| Crystal | Case | Functional | Remark | ¹¹⁵In NMR quadrupolar coupling parameter C_Q [MHz] | Quadrupolar asymmetry parameter η_Q |
|---|---|---|---|---|---|
| amorphous InGaZnO4 | In atom (with a share of the trapped electrons; neighbours O at 2.08, 2.17 and 2.26 Å; nearest metal Ga at 2.64 Å; 1.57 Å from the defect) at an O vacancy holding one H (charge -1; as H on metal; the missing O was bonded to 1 In, 1 Ga and 1 Zn; nearest metals In at 1.6 Å, Ga at 1.7 Å, Zn at 2.5 Å, Zn at 2.7 Å and Ga at 3.7 Å) | r²SCAN | such values missed their lab check, which had only other elements; a learned potential made the glass; metals trap two of the electrons, and in HSE06 such forms are almost never as stable as charge +1 | 361 | 0.74 |